{"compound": "InAuNiSn", "space_group": "C2/m, no. 12", "system": "(010)-oriented surface, 4.1 Å thick film", "method": "r²SCAN+rVV10", "workfunction [eV]": 4.50}
{"compound": "ScTi2Al4", "space_group": "I4/mmm, no. 139", "method": "DFT (LDA)", "average DOS within approximately ±0.4 eV of the Fermi level [states/eV per atom]": 0.936}
{"compound": "TiRhP", "space_group": "P31m, no. 157", "system": "neutral Ti-on-Rh antisite (Ti_Rh), 27-atom host supercell", "method": "DFT-HSE06", "average DOS within approximately ±0.4 eV of the Fermi level [states/eV per atom]": 0.440}
{"compound": "TaNi3", "space_group": "P6_3/mmc, no. 194", "system": "neutral Ta-on-Ni antisite (Ta_Ni), 24-atom simulation cell, Ni-rich chemical potentials", "method": "DFT-r2SCAN", "defect formation enthalpy ΔH_f [eV]": 3.19}
{"compound": "Co5Ag3", "space_group": "Imm2, no. 44", "system": "(100)-oriented surface, 3.9 Å thick film", "method": "DFT-r2SCAN", "net spin moment [μB/atom]": 1.23}
{"compound": "FeBi2F8", "space_group": "C2/m, no. 12", "method": "SOGGA11", "highest spin moment of any atom [μ_B]": 3.669}
{"compound": "Li10CuAgO8", "space_group": "C2/m", "method": "DFT-PBEsol", "polycrystalline longitudinal sound velocity [km s⁻¹]": 6.680, "speed of sound (shear waves, polycrystal) [km s⁻¹]": 3.711, "elastic-constant Debye temperature T_D [K]": 575.8}
{"compound": "NbPdZn2", "space_group": "P4/mmm, no. 123", "system": "(110)-oriented surface, 6.1 Å thick film", "method": "DFT-r2SCAN", "remark": "doubtful", "average DOS within approximately ±0.2 eV of the Fermi level [states/eV per atom]": 0.753}
{"compound": "CaNi3Al2", "space_group": "P6/mmm, no. 191", "system": "neutral Al-on-Ni antisite (Al_Ni), 36-atom cell, chemical potentials of the pure elements", "method": "SevenNet-0 (machine-learned potential)", "defect formation enthalpy ΔH_f [eV]": 0.02}
{"compound": "BaAg2IrF8", "space_group": "P2/m", "system": "neutral F vacancy (2-fold site), 36-atom cell", "method": "DFT-r2SCAN", "DOS spin polarization near E_F [%]": -54.91, "total spin magnetic moment of the cell [μ_B]": 2, "highest spin moment of any atom [μ_B]": 0.553}
{"compound": "HfTi5N4O6", "space_group": "Cm, no. 8", "method": "DD-RSH-CAM", "theoretical widest band gap in the vicinity of the Fermi level [eV]": 3.547, "theoretical gap between the highest occupied and lowest unoccupied levels [eV]": 3.547}
{"compound": "antifluorite magnesium silicide", "system": "(311)-oriented surface, 17.2 Å thick film", "method": "DFT-HSE06", "theoretical minimum direct band gap [eV]": 0.375, "expt.": "bulk Mg2Si (Fm-3m): smallest direct gap = 2.17 eV"}